Task: estimate the rev-vdW-DF2 result for the reaction ScCl* → Sc* + Cl* on Sc/Si-terminated ScSi(010) (axes c < a < b) (remark: the program warned about an electronic state).
Answer: Sc-Cl bond length in the transition state (breaking bond) 3.53 Å, magnitude of the imaginary vibrational wavenumber at the saddle point, slab kept rigid 84 cm⁻¹, net atomic Bader charges summed over the adsorbate in the transition state -0.42 e and ΔE_ZPE‡ for the forward reaction -0.01 eV

Q: What does rev-vdW-DF2 give for the reaction ScCp2Cl* + AlI2* → ScCp2* + AlClI2* on Al/Sc-terminated Al3Sc(111)?
A: The Sc-Cl bond length in the transition state (breaking bond) is 4.57 Å, the dTS(Cl-Al), forming bond is 3.03 Å, the magnitude of the imaginary vibrational wavenumber at the saddle point, slab kept rigid is 66 cm⁻¹, the net atomic Bader charges summed over the adsorbate in the transition state is -0.77 e and the ΔE_ZPE‡ for the forward reaction is -0.04 eV.